Calculated properties

[mBEEF] Ga3AlB4N8 in Pm, C substituting for N (site 2 of 8), 6.25% C (remark: doubtful: the moment doesn't fit the electron count, so bands are partly filled on this k-mesh): net spin magnetisation per cell = 0.500 μB, largest local spin magnetic moment μ_spin = 0.177 μB
[r2SCAN] monoclinic GePdS₃ in C2/m, Ga-for-Ge substitution, 1 of 6 replaced (remark: doubtful: it includes the strain energy of another functional's geometry): ΔE_sub = 0.0 eV
[rVV10] ScSb3Se6 in P1: cell length a = 4.063 Å, cell length b = 4.064 Å, c lattice constant = 19.27 Å
[HSE06] (001)-oriented monoclinic Ba₂Li₃N₄Nb surface in C2/c, d_slab = 14.3 Å: calculated band gap = 2.4 eV
[vdW-DF2] (112̄0)-oriented rhombohedral Ni₃Pd surface in R3̄m, d_slab = 3.9 Å: electronic density of states near the Fermi level (within about 0.2 eV) = 1.622 states/eV per atom, spin polarisation of the electronic states near the Fermi level = -73.53 %, largest local spin magnetic moment μ_spin = 0.798 μB
[PBEsol] rhombohedral C₅HfNb₂Ti₂ in R3m, neutral vacancy on the Hf sublattice, 40-site supercell: electronic density of states near the Fermi level (within about 0.4 eV) = 0.292 states/eV per atom
[EV93] orthorhombic P₂Si in Pnma (remark: doubtful): reciprocal of the direction-averaged inverse hole effective mass = 0.811 mₑ
[r2SCAN] tetragonal AgDyTe₂ in P4̄2₁m: electronic density of states near the Fermi level (within about 0.2 eV) = 0.758 states/eV per atom, spin polarisation of the electronic states near the Fermi level = -72.67 %, largest local spin magnetic moment μ_spin = 4.809 μB
[HSE06] rhombohedral Cd₄Se₂Te₅Zn₃ in R3m, neutral vacancy on the Zn sublattice (site 1 of 3), 42-site supercell (remark: doubtful): calculated largest Eg near the Fermi energy = 0.824 eV
[optB88-vdW] (110)-oriented orthorhombic Ge₃MgSr surface in Cmcm, d_slab = 8.5 Å (remark: doubtful: it includes the strain energy of another functional's geometry): surface energy per unit area = 0.9 J/m²
[SevenNet-l3i5 (machine-learned potential)] trigonal CoCu₂Ni in P3m1: elastic stiffness constant C44 = 43.97 GPa, Poisson's ratio (Voigt–Reuss–Hill average) = 0.363
[HSE06] tetragonal FrMnSb in P4/nmm, neutral vacancy on the Sb sublattice, 24-site supercell: calculated largest Eg near the Fermi energy = 0.400 eV, calculated highest occupied to lowest unoccupied eigenvalue gap = 0.000 eV
[PBEsol+DMFT] (112̄0)-oriented NiAs-type CoSb surface in P6₃/mmc, d_slab = 5.7 Å: calculated band gap = 0.0 eV
[HSE03] TaNb2W3 in P4/mmm, (110) surface, 9.1 Å film (remark: doubtful: it includes the strain energy of another functional's geometry): surface energy per unit area = 3.0 J/m²
[MACE-MPA-0 (machine-learned potential)] orthorhombic GeLi₂O₄Zn in Pmn2₁: VRH shear modulus G = 43.16 GPa, aggregate Young's modulus Y (VRH) = 111.0 GPa, Poisson's ratio (Voigt–Reuss–Hill average) = 0.286, polycrystalline P-wave velocity = 6.040 km/s, polycrystalline transverse sound velocity = 3.305 km/s, Debye temperature from elastic wave velocities = 488.4 K
[HSE06] tetragonal Co₄NiSi₅ in P4/m, neutral Ni-on-Si antisite defect (8-fold site), 30-atom cell, chemical potentials of the pure elements (remark: doubtful: it includes the strain energy of another functional's geometry): formation enthalpy = -2.0 eV